Computed values

1. Cr₃O₈ (C2/m): r²SCAN+U+rVV10 ΔHf -1.61 eV per atom
2. Mg₂LaAsS₅ (P2₁): r²SCAN+rVV10 ΔHf -1.48 eV per atom
3. AlGeAsO₄ (P-1), without spin polarization: r²SCAN+rVV10 ΔHf -1.98 eV per atom
4. NbAl₂O₅ (P2₁/c): DFT (r2SCAN) ΔHf -3.08 eV per atom
5. ferberite (WFeO₄) (P2/c): r²SCAN+U ΔHf -2.04 eV per atom; vs expt.: formation enthalpy -276 kcal/mol (298 K)
6. CuCaO₂ (P4/mmm): hybrid DFT (HSE06) ΔHf -1.84 eV per atom
7. VAl₂O₄ (I-42d): r²SCAN+U ΔHf -3.01 eV per atom
8. Ca₃As₂ (R-3c): DFT (r2SCAN) ΔHf -1.33 eV per atom
9. Co2Rh3Be2Al2 (I4/mmm): DFT (r2SCAN) ΔHf -0.69 eV per atom
10. Rh₂La₃Ge₄ (C2/m): DFT (r2SCAN) ΔHf -0.95 eV per atom
11. C54 TiSi2 (Fddd): DFT (r2SCAN) ΔHf -0.52 eV per atom; vs expt.: formation enthalpy -42.9 kcal/mol (orthorhombic)
12. Rb13Fe17O32 (I-4): r²SCAN+U ΔHf -1.72 eV per atom
13. InTaF8 (P321): r²SCAN+rVV10 ΔHf -3.23 eV per atom
14. MnF₃ (I4₁/a): r²SCAN+U ΔHf -2.75 eV per atom; vs expt.: MnF3 (C2/c): formation enthalpy -1071.1 kJ/mol (298 K)
15. WNb₃Cu₄O₁₂ (Cm): DFT (r2SCAN) ΔHf -2.00 eV per atom
16. SnIn₂MgTe₄ (I-42m): r²SCAN+rVV10 ΔHf -0.40 eV per atom
17. TaSnO₄ (P2/c): r²SCAN+rVV10 ΔHf -2.50 eV per atom
18. Fe₂SiO₈P (Pmma): r²SCAN+U ΔHf -2.10 eV per atom
19. Ru₇La₃ (R-3m): DFT (r2SCAN) ΔHf 0.09 eV per atom
20. W₂Ag₂O₇ (Fd-3m): hybrid DFT (HSE06) ΔHf -1.37 eV per atom
21. HfCdMgLi₂O₅ (Cm): DFT (r2SCAN) ΔHf -2.60 eV per atom
22. Zr₂CN₄ (Immm), without spin polarization: r²SCAN+rVV10 ΔHf -1.29 eV per atom
23. NbOsMg₂K₄O₆F₆ (I4/mmm): r²SCAN+rVV10 ΔHf -2.84 eV per atom
24. Zn₃₆O₃₅ (P3m1), without spin polarization: DFT (r2SCAN) ΔHf -1.60 eV per atom
25. FeAl2Ge (P21/m): DFT (r2SCAN) ΔHf -0.09 eV per atom
26. MoS2-type ReN₂: DFT (r2SCAN) ΔHf 0.46 eV per atom
27. MnBaSbSe₄ (P-1): DFT (r2SCAN) ΔHf -0.99 eV per atom
28. CuAgBi (P1): r²SCAN+rVV10 ΔHf 0.04 eV per atom
29. YV5Co3 (Pmma): DFT (r2SCAN) ΔHf -0.08 eV per atom
30. Cu5Te2F (P4/mmm): r²SCAN+rVV10 ΔHf -0.25 eV per atom
31. Ga₃MoZr (Cmme): DFT (r2SCAN) ΔHf -0.36 eV per atom
32. RhCo₂Li (P4mm): DFT (r2SCAN) ΔHf 0.07 eV per atom